Calculated properties

Q: What does LAK on r2SCAN geometries give for a Ga atom (bonded to 4 O; 3.74 Å from the defect) at an O vacancy holding two H (charge 0; as two H on metals; the missing O was bonded to 3 In and 1 Zn; nearest metals Zn at 1.9 Å, In at 2.2 Å, In at 2.2 Å, In at 2.3 Å and Ga at 3.1 Å) in melt-quenched amorphous InGaZnO4 (quench rate 3 K/ps) (remark: such values missed their lab check; a learned potential made the glass)?
A: The ⁷¹Ga quadrupole coupling constant (C_Q) is 14.4 MHz.

Task: estimate the r²SCAN result for a Ga atom (bonded to 4 O at 1.82 to 1.85 Å) in amorphous form of Ga2O3 (defect-free, quenched sample 3) (remark: such values missed their lab check; a learned potential made the glass; the sign means little, as η is near 1).
Answer: ⁷¹Ga quadrupole coupling constant (C_Q) 2.8 MHz and ηQ 0.98